DFT results

According to r2SCAN, complex of one oxygen vacancy and 2 hydrogen atoms near the a-Al2O3/a-SiO2 interface (1.7 angstroms inside the SiO2 (amorphous) from interface 1) (remark: one site in one model; the passivant doesn't stay bonded at the defect; includes a wider rearrangement of the stack; an unsure charge correction; the same calculation in HSE06 missed its lab check) has an E(+4/+2) − E_V, with E_V of amorphous Al2O3 of 0.69 eV.